Simulation summary

- CoCl2 + N2O → CoOCl2 + N2 (O transfer, gas phase): ωB97M-V//ωB97X-D3(BJ) (remark: this method missed its lab check on activation energies; a far lower saddle may exist) transition-state enthalpy relative to the free reactants at 298 K for the quartet pathway 148.9 kJ mol⁻¹
- OH on an initially clean TiO2(001) surface, anatase polymorph, intact molecule, surface coverage 0.78 nm^-2: r2SCAN+rVV10 (remark: not checked against measurements; the real surface's reconstruction is left out; the surface is metastable, as it has a lower form; a bond of the surface opens) adsorption energy (negative if bound) -2.43 eV
- glassy LaAlO3, reaction Al-O + CH3OH → Al-OCH3 + H-O of one molecule with one Al-O bond, at one 1.78 Å bond picked for a low transition state and for a low product, with the attacked Al bonded to 4 O, and the leaving O to 3 Al and 1 La at angles of 91°, 92° and 175° to the bond: r2SCAN on r2SCAN+rVV10 geometries (remark: not checked against measurements; a learned potential made the glass; the search is unsure in glasses with a metal) energy of the pre-reaction complex relative to the gas-phase molecule and the bare glass 0.56 eV
- amorphous gallium zinc oxide with an atomic Ga:Zn ratio of 2:1, Zn atom (neighbours O at 1.93, 1.94, 2.21 and 2.34 Å; H at 1.75 Å; nearest metal Ga at 2.85 Å; 1.75 Å from the defect) at an O vacancy holding two H (charge +1; as H2; the missing O was bonded to 2 Ga and 2 Zn; nearest metals Ga at 2.2 Å, Ga at 2.3 Å, Zn at 2.3 Å, Zn at 2.4 Å and Zn at 3.4 Å): HSE06 on r2SCAN geometries (remark: a learned potential made the glass; this form is never the stable one in HSE06) integrated s spin density within the atom's PAW sphere 0.040 electrons, on-site p spin magnetisation within the PAW radius 0.032 electrons, local d spin magnetization in the PAW sphere 0.015 electrons
- amorphous InGaZnO4 with 6.9 OH per nm², band of the antisymmetric W-F stretch of F bonded to W (mixed with the Ga-O stretch of OH bonded to Ga and In; 2 modes per cell) at the reacting site after the step O-H* + O-WF5* → (O)2WF4* + HF (earlier: WF6 binds at O-H and loses F as HF), 1.2 nm² cell: r2SCAN+rVV10 (remark: one small patch, and a learned potential made the glass; the product may have lower forms) mean bond length ⟨r⟩ of the stretching bonds 1.919 angstrom, Cartesian interatomic force constant along the bond 16.2 eV/Å², weight of the assigned motion in the band 74 %
- amorphous Al2O3/amorphous InGaZn4O7 heterostructure, In atom (bonded to 6 O at 2.04 to 2.25 Å; 2.6 Å from the defect's centre; 2.0 Å into the amorphous InGaZn4O7 from the interface) at interstitial H (charge +1; 2.1 Å into the amorphous InGaZn4O7 from the interface) in a stack: PBEsol ΔSCF on HSE06 geometries (remark: atoms' shifts narrowly missed their lab check; one small model of the interface) EB − ⟨EB⟩ for In 3d (average taken inside the amorphous InGaZn4O7 without the defect) 0.18 eV, initial-state contribution to the In 3d core-level shift relative to the mean line position inside defect-free amorphous InGaZn4O7 0.07 eV, In 3d binding energy shift arising from final-state effects, relative to the average line inside the amorphous InGaZn4O7 in the absence of the defect 0.11 eV
- the gas-phase silylation Mo((CH3)3CN)2Cl2 + SiH4 → Mo((CH3)3CN)2(SiH3)Cl + HCl: PBE0-D3(BJ)//ωB97X-D3(BJ) (remark: not checked against measurements) ΔH_rxn at 298 K 91.0 kJ mol⁻¹
- gas-phase formation of TaH2Br3 and HBr from TaHBr4 and H2 by protonolysis: r2SCAN-D4//ωB97X-D3(BJ) (remark: the same calculation in ωB97M-V missed its lab check on transition metals' reaction enthalpies) ΔH_rxn at 298 K 138.7 kJ mol⁻¹
- m-ZrO2, Ti–O complex (Ti_Zr–O_i), charge -1, spin 1/2, about C1 symmetry, nucleus: O with 3 Zr at 2.05 to 2.18 Å, 2.53 Å from the atom with the most spin: r2SCAN on HSE06 geometries (remark: this charge is never the stable one) net unpaired spin inside the atomic Voronoi polyhedron 0.038 electrons
- F-terminated m-ZrO2(-111) (18.0 F nm⁻²), reaction Zr* + 4 F* → Zr vacancy + ZrF4(g) at a top Zr atom (originally bonded to 6 F; already out on the surface, 6.4 Å from its lattice site), reconstructed surface, 1.33 nm² cell: ωB97M-V//r2SCAN+rVV10 (remark: not checked against measurements; the surface has many rebuilt forms, and lower ones may exist; the surface is metastable, as it has a lower form) E_des(etch product) 2.53 eV
- H2O2-induced oxidation in water of the Zn–S linkage in a Zn(OH)(H2O)2–SH cluster representing ZnS, reactants plus 3 explicit H2O, etchant conc. 1 M, multistep oxidative route: ωB97M-V/SMD//B3LYP-D4 (remark: this method missed its lab check; probably too high, as this functional overestimates saddles with a long O-O bond; includes the metal's uptake of water; the metal may hold too few waters) electronic energy of the second transition state relative to the separated reactants (Zn-O forms, S-O forms, Zn-S breaks, O-O breaks and H transfer) 53.6 kJ/mol
- non-crystalline In–Ga–Zn oxide with [In]:[Ga]:[Zn] = 2:1:3, Zn atom (bonded to 4 O; 3.69 Å from the defect) at interstitial H (charge -1; as H on metal; nearest metals In at 1.9 Å, In at 2.5 Å, In at 2.5 Å, Zn at 2.5 Å and Ga at 2.7 Å): r²SCAN (remark: such values missed their lab check; a learned potential made the glass; usually not the lowest form at this charge; the sign means little, as η is near 1) ⁶⁷Zn NQCC (C_Q) -22.2 MHz, asymmetry ηQ of the quadrupole coupling tensor 0.92
- Mo–I bond scission of MoI* to Mo* + I* over the Si termination of Mo5Si3(110): harmonic transition-state theory on r2SCAN+rVV10//rev-vdW-DF2 (remark: the same calculation in rev-vdW-DF2 missed its lab check on barriers) log10 of the forward rate constant in s⁻¹ at 200 °C -2.3, log10 of the forward rate constant in s⁻¹ at 300 °C 0.3, log10 of the forward rate constant in s⁻¹ at 400 °C 2.2, log10 of the reverse rate coefficient in s⁻¹ per surface site at 300 °C, for unit coverages of the reacting species 6.1
- Al2SiO5/GaN(0001), Ga atom (bonded to 4 N at 1.92 to 1.95 Å; 1.9 Å from the defect's centre; 1.7 Å into the GaN from the interface at the N face (000-1) of GaN) at an N dangling bond (backed by three Ga) (charge 0; spin moment 1 μB; 1.2 Å into the GaN from the interface at the N face (000-1) of GaN) in a stack: HSE06 ΔSCF (remark: atoms' shifts narrowly missed their lab check; one small model of the interface; the mean of any spin-split line) Ga 2p CLS vs. the same atom with the defect absent -0.06 eV
- amorphous HfO2 with 6.7 OH per nm², band of the Hf-Cl stretch of Cl bonded to Hf (mixed with the antisymmetric Hf-O stretch of OH bonded to two Hf; 2 modes per cell) at the reacting site before the step O-HfCl3* + H2O → O-HfCl2(OH)* + HCl (earlier: HfCl4 binds at O-H and loses Cl as HCl), 1.2 nm² cell: r2SCAN+rVV10 (remark: such values missed their lab check in r2SCAN+rVV10; one small patch, and a learned potential made the glass; less sure, as it couples to atoms that were held) harmonic frequency ω of the band's lowest-frequency mode 367 1/cm, max. harmonic freq. in the band 374 1/cm
- unsupported orthorhombic SnO2(001) film (α-PbO2 type, Pbcn, 3 cation layers), clean slab, indexed to a 4.7 × 5.7 × 5.2 Å bulk cell: r2SCAN+rVV10 (remark: not checked against measurements) mean d(M–O_2c) at the surface 1.99 angstrom, average Bader charge of surface O_2c -1.19 e, mean d(M–O_3c) at the surface 2.13 angstrom, average Bader charge of surface O_3c -1.27 e
- MgZnSe2 in P-4m2, Ni on Zn's site, an ordered alloy: r2SCAN+rVV10 nearest-neighbour distance dNN of Ni (neighbour: Se), charge +1 2.37 angstrom, displacement of Ni from the lattice site in charge state +1 0.01 angstrom, nearest-neighbour distance dNN of Ni (neighbour: Se), charge 0 2.41 angstrom, displacement of Ni from the lattice site in charge state 0 0.15 angstrom, nearest-neighbour distance dNN of Ni (neighbour: Se), charge -1 2.40 angstrom, displacement of Ni from the lattice site in charge state -1 0.09 angstrom
- amorphous HfO2/amorphous InGa3Zn2O8 heterostructure, Ga atom (bonded to 3 O at 1.80 to 1.95 Å and 1 N at 1.92 Å; bonded to the added N; 1.9 Å into the amorphous InGa3Zn2O8 from the interface) at an O vacancy with 2 N in place of 2 O beside it (charge +6; 0.5 Å into the amorphous InGa3Zn2O8 from the interface) in a stack: HSE06 ΔSCF (remark: atoms' shifts narrowly missed their lab check; one small model of the interface; includes a wider rearrangement of the stack; an unsure alignment; atoms move off their sites; the defect has rebonded away from its first site) EB − ⟨EB⟩ for Ga 2p (average taken inside the amorphous InGa3Zn2O8 without the defect) 0.58 eV
- CpNi(allyl)/N2O thermal ALD process for Ni on a Ni(111) surface, doses: 10 Pa for 2 s then 100 Pa for 10 s, with 5 s purges: a mean-field microkinetic model on r2SCAN+rVV10//rev-vdW-DF2 (worse than guessing on published processes) (remark: this model missed its lab check; the model has no sink for the precursor's carbon, so any that stays limits growth; no sign that the precursor is stable) upper temperature limit of the ALD window (scanned from 50 to 400 °C) 400 °C
- GaN(10-10) (clean surface), F atom (in F3S; bonded to S; F-S 1.56 Å; one of 2 alike) of reacted SF6 (split into F3S (on N), F (on N) and 2 × F (on Ga)), θ = 1.01 nm⁻²: HSE06 ΔSCF on r2SCAN+rVV10 geometries (remark: not checked against measurements; other products may be lower; less sure, as electrons probably drifted into a level that the hole pulls down) F 1s binding energy minus that of F bonded to S in gaseous SF6 -2.70 eV
- bare Ru(0001), one impact of a neutral 50 eV Ar atom, incident along the normal, aimed at a point 0.1 Å from the middle of the widest gap between the top atoms, on a line that passes 1.46 Å from Ru at the top and 1.58 Å from Ru at the top, slab at 0 K, depths below the host's highest atom, negative above it: r2SCAN molecular dynamics (remark: one trajectory, not a mean) ΔE_pot at 185.6 fs 24.17 eV, ΔE_pot at 687.6 fs 8.37 eV
- W(CH3)6(ads) → W(CH2)(CH3)5(ads) + H(ads) on tetragonal WSi2(112) (Si termination, H precoverage 7.2 nm⁻²), simulation cell of 1.24 nm² in the surface plane: harmonic transition-state theory on r2SCAN+rVV10//rev-vdW-DF2 (remark: the same calculation in rev-vdW-DF2 missed its lab check on clean surfaces' barriers; only an estimate, as no saddle converged; may be too fast, as any rise to the separated fragments isn't counted) log10 of the forward rate constant in s⁻¹ at 200 °C 4.6, log10 of the forward rate constant in s⁻¹ at 300 °C 5.9, log10 of the forward rate constant in s⁻¹ at 400 °C 6.7
- amorphous Nb2O5, reaction Nb-O + H2S → Nb-SH + H-O of one molecule with one Nb-O bond, at one 1.83 Å bond picked for a low product, with the attacked Nb bonded to 5 O, and the leaving O to 2 Nb at an angle of 109° to the bond: r2SCAN+rVV10 (remark: this method missed its lab check on reaction energies; a learned potential made the glass; other bonds change too; the search is unsure in glasses with a metal; the attacked bond doesn't fully break) G(products) − G(reactants) at 25 °C with each gas at 1 bar -0.06 eV, G(products) − G(reactants) at 400 °C with each gas at 1 bar 0.57 eV, G(products) − G(reactants) at 900 °C with each gas at 1 bar 1.36 eV
- amorphous gallium zinc oxide with an atomic Ga:Zn ratio of 1:1, O atom (bonded to 2 Ga and 1 Zn; 2.88 Å from the defect) at an O vacancy holding one H (charge -1; as H on metal; the missing O was bonded to 2 Ga and 1 Zn; nearest metals Ga at 1.2 Å, Ga at 1.8 Å, Zn at 2.1 Å, Ga at 3.4 Å and Ga at 3.7 Å): LAK on r2SCAN geometries (remark: such values missed their lab check; a learned potential made the glass; metals trap two of the electrons) ¹⁷O quadrupolar coupling constant C_Q 4.44 MHz